Calculations on cubic Ge3P4 (P-43m) with HSE yield a computed electronic band gap of 0.77 eV.
Calculations on orthorhombic NiCdGa (Amm2) with HSE yield a computed electronic band gap of 0.00 eV.